DFT results

[GGA-PBEsol] TlRbLi2TeSe in Pm: shortest distance from Te to its first shell of neighbours = 2.765 Å, longest distance from Te to its first shell of neighbours = 2.897 Å